Calculated properties

ZrAuSb2 [Amm2] was studied in r2SCAN, where its states at Fermi level with spin-orbit coupling equals 0.58 per eV per atom.